Computed values

[r2SCAN] Sc2 Se3 [Fddd]: formation energy per atom = -1.98 eV atom⁻¹